{"compound": "V3AuCu", "space_group": "I4mm", "method": "DFT (PBEsol)", "resistivity–mean free path product in the basal plane [10⁻¹⁶ Ω m²]": 9.170, "Poisson's ratio (Voigt–Reuss–Hill average)": 0.350, "longitudinal wave speed cL in a polycrystal [km s⁻¹]": 5.262, "transverse wave speed cT in a polycrystalline solid [km s⁻¹]": 2.526, "Debye temperature derived from elastic moduli [K]": 356.0}
{"compound": "ZrTi2N", "space_group": "Cmmm", "system": "cell parameters taken from ZrTi2O", "method": "hybrid DFT (HSE06)", "DOS near EF (about ±0.2 eV) [states/eV per atom]": 0.287, "mean Fermi speed [10⁵ m/s]": 5.081}
{"compound": "SrPtSb2", "space_group": "Cmmm", "method": "PET-OMAD-S (machine-learned potential)", "mean atomic volume [Å3/atom]": 26.8}
{"compound": "Mn2RuC6As6", "space_group": "P-31m", "method": "hybrid DFT (HSE06)", "calculated Eg [eV]": 0.56}
{"compound": "YPb2NbO6", "space_group": "C2/m", "method": "r²SCAN+rVV10", "mean atomic volume [Å3/atom]": 14.2}
{"compound": "Nb2CrMn", "space_group": "Fm-3m", "system": "under uniaxial strain of +2% in the [001] direction, other dimensions fixed", "method": "HISS", "lowest optical-branch frequency at the BZ center (negative for an imaginary mode) [cm-1]": 225.2}
{"compound": "Hg4CdSe2Te3", "space_group": "Imm2", "system": "-1% biaxial strain in the (010) plane", "method": "DFT (r2SCAN)", "longest Hg–X distance (X = first-shell neighbor) [Å]": 2.827, "out-of-plane strain ε⊥ for the (010) orientation [%]": 0.976}
{"compound": "ordered NbGa0.5Al1.5", "space_group": "R-3m", "system": "cell parameters taken from Hf2GaAl3", "method": "DFT (PBEsol)", "DOS near EF (about ±0.2 eV) [states/eV per atom]": 0.636}
{"compound": "KB2NbO6", "space_group": "R-3", "method": "SevenNet-l3i5 (machine-learned potential)", "formation energy [eV atom⁻¹]": -2.46}
{"compound": "Cu2CdGeSSe3", "space_group": "Cm", "system": "pressurized to 1 GPa", "method": "DFT (r2SCAN)", "mean atomic volume [Å3/atom]": 21.9}
{"compound": "HfZrSe2Te2", "space_group": "P3m1", "method": "hybrid DFT (HSE06)", "remark": "doubtful: it includes the strain energy of another functional's geometry", "formation energy [eV atom⁻¹]": -1.28}
{"compound": "CaY3", "space_group": "P-6m2", "method": "DFT (r2SCAN)", "DOS near EF (about ±0.2 eV) [states/eV per atom]": 1.690, "mean Fermi speed [10⁵ m/s]": 1.432, "intraband plasma frequency ωp (isotropic average) [eV]": 1.523, "intraband plasma frequency ωp (E ∥ ab) [eV]": 1.753, "bare c-axis plasma frequency ωp,c [eV]": 0.903, "⟨ρλ⟩ (orientational average) [10⁻¹⁶ Ω m²]": 38.48}
{"compound": "In2BNAs2", "space_group": "Cm", "method": "PET-OMat-S (machine-learned potential)", "lowest optical-branch frequency at the BZ center (negative for an imaginary mode) [cm-1]": 56.83}
{"compound": "Hf2ZrPbSe8", "space_group": "P3m1", "method": "DFT (LDA)", "calculated Eg [eV]": 0.00}
{"compound": "Ag2CuSbS4", "space_group": "I-42m", "method": "DFT (PBEsol)", "elastic stiffness c33 [GPa]": 91.53, "elastic stiffness c44 [GPa]": 25.88, "Poisson's ratio (Voigt–Reuss–Hill average)": 0.377, "longitudinal wave speed cL in a polycrystal [km s⁻¹]": 4.277, "transverse wave speed cT in a polycrystalline solid [km s⁻¹]": 1.902, "Debye temperature derived from elastic moduli [K]": 229.2}
{"compound": "SrRhSn", "space_group": "P4/nmm", "system": "uniaxial strain ε = +1% along [110]", "method": "DFT (r2SCAN)", "remark": "without LO-TO splitting", "top zone-centre optical mode [cm-1]": 185}
{"compound": "Ra2ZnF6", "space_group": "P-3m1", "system": "cell parameters taken from Ba2ZnF6", "method": "hybrid DFT (HSE06)", "calculated Eg [eV]": 8.00}
{"compound": "CuY2ScN", "space_group": "P4/mmm", "method": "PET-OMAD-S (machine-learned potential)", "lowest optical-branch frequency at the BZ center (negative for an imaginary mode) [cm-1]": 86.33}
{"compound": "Ag3AlGa2O6", "space_group": "C2/m", "system": "uniaxial strain ε = +1% along [001]", "method": "hybrid DFT (HSE06)", "calculated Eg [eV]": 2.32}
{"compound": "Ca9Te2Se", "space_group": "C2/m", "method": "MACE-MPA-0 (machine-learned potential)", "mean atomic volume [Å3/atom]": 39.2}
{"compound": "Al5AsSb4", "space_group": "R3m", "system": "+1% uniaxial strain along [1-100]", "method": "DFT (r2SCAN)", "calculated Eg [eV]": 0.76}
{"compound": "Cd4ZnS3Te2", "space_group": "R3m", "method": "rev-vdW-DF2", "remark": "doubtful: it includes the strain energy of another functional's geometry", "formation energy [eV atom⁻¹]": -0.53}
{"compound": "LiFe2IO6", "space_group": "R3", "system": "on the lattice of LiNi2IO6", "method": "WC", "net magnetic moment μ [μB per atom]": 0.00}
{"compound": "cubic perovskite BaMoO3", "space_group": "Pm-3m", "method": "MS0", "mean atomic volume [Å3/atom]": 13.2}